Simulation summary

* α-quartz SiO2(0001) with 9.7 geminal silanols per nm² and an OH-for-F exchange density of 6.3 nm⁻², one impact of a neutral 25 eV Ar atom, incidence along the surface normal, lateral distance 0.42 Å to an F at the top and 1.70 Å to a H 0.1 Å below the top, slab temperature 0 K: DFT-r2SCAN (remark: not checked against measurements; one trajectory, not a mean) net impact-induced energy change after slab relaxation, counting departed species at rest and taking the unimpacted slab plus free projectile as zero 3.94 eV
* clean monoclinic HfO2(-111) surface, one impact of a neutral 25 eV He atom, incidence along the surface normal, lateral distance 0.80 Å to the O atom 1.2 Å below the top and 1.59 Å to the Hf atom 1.2 Å below the top, slab temperature 0 K: PBEsol on r2SCAN geometries (remark: not checked against measurements; one trajectory, not a mean) permanent energy change from the He impact (relaxed slab with the He and any ejected species at rest, vs. untouched slab and free projectile) 1.03 eV
* bare W(100) slab, one impact of a neutral 25 eV He atom, at normal incidence, lateral offsets 1.81 Å and 1.89 Å from two W atoms at the top, surface at 0 K: DFT-r2SCAN (remark: not checked against measurements; one trajectory, not a mean) net impact-induced energy change after slab relaxation, counting departed species at rest and taking the unimpacted slab plus free projectile as zero 1.59 eV
* clean Si(100)-p(2×2) with buckled dimers, one impact of a neutral 25 eV Ar atom, at normal incidence, aiming point 0.1 Å from the highest Si atom, line of incidence 0.10 Å from surface Si and 1.82 Å from Si at a depth of 1.4 Å, substrate at 0 K: PBEsol on r2SCAN geometries (remark: not checked against measurements; not converged with the k-mesh; one trajectory, not a mean) net impact-induced energy change after slab relaxation, counting departed species at rest and taking the unimpacted slab plus free projectile as zero 2.67 eV
* GaN(0001) at an Cl coverage of 3/4 relative to the outermost Ga atoms, one impact of a neutral 35 eV Ar atom, perpendicular incidence, path 1.42 Å from Cl lying 1.8 Å above the top and 0.16 Å from Ga lying 0.1 Å below the top, slab temperature 0 K: DFT-r2SCAN (remark: not checked against measurements; one trajectory, not a mean) net impact-induced energy change after slab relaxation, counting departed species at rest and taking the unimpacted slab plus free projectile as zero 3.54 eV
* adsorbate-free amorphous Al2O3, one impact of a neutral 50 eV Ar atom, incidence along the surface normal, lateral distance 0.79 Å to the O atom 0.6 Å below the top and 0.88 Å to the Al atom 1.2 Å below the top, slab temperature 0 K: RPBE on r2SCAN geometries (remark: not checked against measurements; one trajectory, not a mean; a learned potential made the glass) net impact-induced energy change after slab relaxation, counting departed species at rest and taking the unimpacted slab plus free projectile as zero 1.89 eV
* one-layer-thick 2D WSe2, one impact of a neutral 50 eV Ar atom, incidence along the surface normal, lateral distance 1.12 Å to an Se at the top and 1.16 Å to a W 1.7 Å below the top, slab temperature 0 K: PBEsol on r2SCAN geometries (remark: not checked against measurements; a longer run might end differently; one trajectory, not a mean) net impact-induced energy change after slab relaxation, counting departed species at rest and taking the unimpacted slab plus free projectile as zero 16.02 eV